Compound & Space group & System & Theory & Remark & D(E) averaged from about 0.2 eV below to about 0.2 eV above E_F [states/eV per atom] & Strain energy per atom [meV per atom] & Mean in-plane stress (negative in compression) [GPa] \\
\hline
CrMo3N4 & #10 & biaxially strained by +3% in the (001) plane & PBE & doubtful & 0.549 & 33.58 & 17.47 \\